DFT results

formula, space group, case, method, remark, E_form [eV]
PbCdSnTe₃, #1, "neutral lead-on-tellurium antisite defect (Pb_Te) (next to 3 Cd, 2 Pb and 1 Sn), pure-element reservoirs, 36-atom supercell", DFT (LDA), doubtful: it includes the strain energy of another functional's geometry, 1.42
Ga₆NP₂As₃, #5, "neutral vacant arsenic site (Va_As) (site 3 of 3), pure-element reservoirs, 36-atom supercell", PET-OMAD-S (machine-learned potential), -, 2.59
SrLaCuTe₃, #2, "neutral copper-on-lanthanum antisite defect (Cu_La), pure-element reservoirs, 36-atom supercell", hybrid DFT (HSE06), doubtful: it includes the strain energy of another functional's geometry, 6.16
AlB2-type ScZn₂, -, "neutral zinc-on-scandium antisite defect (Zn_Sc), 36-atom simulation cell, Sc-rich chemical potentials", mBEEF, doubtful: it includes the strain energy of another functional's geometry, 2.21
Mg₂TaPd₉, #123, "neutral hydrogen interstitial (Hᵢ), pure-element reservoirs, 24-atom supercell", r2SCAN+SOC, doubtful: it includes the strain energy of another functional's geometry, -0.51
Mo₄S₂Se₅Te, #156, "neutral molybdenum-on-selenium antisite defect (Mo_Se) (site 3 of 5), pure-element reservoirs, 36-atom supercell", r2SCAN+rVV10, -, 4.71
Mg₃Y₃IrPt₂, #157, "neutral platinum-on-magnesium antisite defect (Pt_Mg), pure-element reservoirs, 27-atom supercell", DFT (r2SCAN), -, -0.60
HfTi2C2N, P3m1, "neutral N-on-C antisite (next to 6 Ti), 54-atom cell, from the pure elements", PET-MAD-S 1.6 (machine-learned potential), -, -1.86
In₃AlAs₂Sb₂, #1, "neutral vacant arsenic site (Va_As) (next to 2 Al and 2 In), pure-element reservoirs, 32-atom supercell", TM, doubtful: it includes the strain energy of another functional's geometry, 2.75
ordered PtS₁.₂₅Te₀.₇₅, #6, "neutral sulfur self-interstitial (Sᵢ), pure-element reservoirs, 24-atom supercell", rVV10, -, 1.17
ZrRu₆P₄, #187, "neutral vacant ruthenium site (Va_Ru) (11-fold site), pure-element reservoirs, 33-atom supercell", rev-vdW-DF2, doubtful: it includes the strain energy of another functional's geometry, 1.36
Mn₂FePdNi₈, #38, "neutral vacant nickel site (Va_Ni) (site 4 of 5), pure-element reservoirs, 24-atom supercell", hybrid DFT (HSE06), doubtful: it includes the strain energy of another functional's geometry, 2.23
CaYPd₈B₂, #162, "neutral vacant boron site (Va_B), pure-element reservoirs, 36-atom supercell", PET-MAD-S 1.6 (machine-learned potential), -, 0.67
Zr₆MnSi₂, #157, "neutral manganese self-interstitial (Mnᵢ), pure-element reservoirs, 27-atom supercell", SevenNet-l3i5 (machine-learned potential), -, 1.00
K₆O₂ClBr, #65, "neutral lithium interstitial (Liᵢ), pure-element reservoirs, 30-atom supercell", SevenNet-0 (machine-learned potential), -, -0.21
Y₃Pd₁₂In, #123, "neutral vacant yttrium site (Va_Y) (site 1 of 2), pure-element reservoirs, 32-atom supercell", DFT (r2SCAN), -, 5.30
CeAl2Ge2, P-3m1, "neutral Ce vacancy, 30-atom cell, from the pure elements", DFT (PBEsol), doubtful, 2.56
Mo₂CoNi, #123, "neutral cobalt-on-nickel antisite defect (Co_Ni), pure-element reservoirs, 32-atom supercell", PET-OMat-S (machine-learned potential), -, 0.03
ordered Hf₂In₀.₅Ga₀.₅, #124, "neutral indium-on-gallium antisite defect (In_Ga), pure-element reservoirs, 24-atom supercell", DFT (PBEsol), -, 1.18
TaV₃Te₈, #187, "neutral vacant tellurium site (Va_Te) (site 2 of 4), pure-element reservoirs, 36-atom supercell", r2SCAN+D3(BJ), doubtful: it includes the strain energy of another functional's geometry, 1.66
Mg₄PdAg₂, #166, "neutral vacant magnesium site (Va_Mg) (7-fold site), pure-element reservoirs, 28-atom supercell", MACE-MPA-0 (machine-learned potential), -, 1.55
TaTe₅, #63, "neutral tantalum-on-tellurium antisite defect (Ta_Te) (2-fold site), 36-atom simulation cell, Ta-rich chemical potentials", optB88-vdW, doubtful: it includes the strain energy of another functional's geometry, 1.33
A15 Mo₃Ge, #223, "neutral vacant molybdenum site (Va_Mo), 32-atom simulation cell, Ge-rich chemical potentials", DFT (PBEsol), -, 1.73
BaHAt, #129, "neutral vacant barium site (Va_Ba), pure-element reservoirs, 24-atom supercell", hybrid DFT (HSE06), doubtful: it includes the strain energy of another functional's geometry, 7.61